Crystal; System; Method; Remark; Site-projected s spin magnetisation (PAW sphere) [electrons]; p contribution to the atom's net spin in its projector augmented-wave (PAW) sphere [electrons]
InGaZnO4 quenched into the amorphous state at 3 K ps⁻¹; "O atom (neighbours Ga at 1.89 Å (which has 3 O), In at 2.15 Å (6 O), Zn at 2.16 Å (5 O), In at 2.30 Å (6 O); 3.28 Å from the defect) at an O vacancy (charge +1; the missing O was bonded to 1 Ga and 2 Zn; nearest metals Ga at 1.8 Å, Zn at 2.1 Å, Zn at 2.1 Å, Zn at 3.2 Å and Zn at 3.5 Å)"; DFT-r2SCAN; "a learned potential made the glass; this form is never the stable one in HSE06"; 0.004; 0.046